Simulation summary

With DFT-LDA, we obtain for a neutral Sn vacancy in MgGa2SnO6 in P-3m1 (40-atom cell) (remark: doubtful: the moment doesn't fit the electron count, so bands are partly filled on this k-mesh) a net spin moment of the cell of 3.17 μB and a largest spin moment on one atom of 0.504 μB. Calculations on the neutral point defect V_Ge (site 6 of 6) in ordered GeS0.375Se0.625 in P1, triclinic (32-atom host supercell) with r2SCAN meta-GGA yield a net spin moment of the cell of 0.000 μB and a largest spin moment on one atom of 0.000 μB. Calculations on the neutral point defect V_Cu in Cu2PtC6N8H6 in P-3m1, trigonal (69-atom host supercell) with r²SCAN+D3(BJ) yield a net spin moment of the cell of 1 μB and a largest spin moment on one atom of 0.193 μB. With DFT (PBEsol), we obtain for the point defect F_O (site 7 of 8) in SiO2 in P1, triclinic (1 out of 16) a net spin moment of the cell of 1 μB.